BiSb₃Se₄Te₂ (space group Pm, #6) was studied in rVV10 (remark: doubtful: the gap is so narrow that the bands may be inverted), where its hole effective mass (harmonic mean over directions) equals 0.140 m0.
Within PBEsol+D3(BJ), Rb2LiAlH6 (space group P-3m1) is found to have a hole effective mass (harmonic mean over directions) of 0.480 m0.
Ca₄AsSe₂Cl (space group I4/mmm, #139) was studied in MVS (remark: doubtful), where its hole effective mass (harmonic mean over directions) equals 0.753 m0.
Mg₄Zn₂S₄TeSe (space group Cm, #8) was studied in HSE06, where its hole effective mass (harmonic mean over directions) equals 0.675 m0, its Hill-averaged shear modulus GH equals 21.80 GPa, its VRH-averaged elastic modulus E equals 58.02 GPa, its maximum zone-centre phonon frequency ω_max of the modelled cell equals 349.2 cm^-1, its mixing enthalpy with respect to Cmc21 Mg₂ZnS₂Se and Cmc21 Mg₂ZnS₂Te equals 4.317 meV/atom and its VRH Poisson's ratio equals 0.331.
CdGa₂HfO₆ (space group P3̄m1, #164) was studied in rVV10 (remark: doubtful), where its hole effective mass (harmonic mean over directions) equals 2.091 m0.
Within r²SCAN, GaAlAsSb (space group Pmc2₁, #26) is found to have a hole effective mass (harmonic mean over directions) of 0.172 m0.
Within r²SCAN, LuAuO2 (space group P63/mmc) is found to have a hole effective mass (harmonic mean over directions) of 0.709 m0.
Within LDA, Ca₄MgTe₂S₃ (space group Imm2, #44) is found to have a hole effective mass (harmonic mean over directions) of 0.363 m0.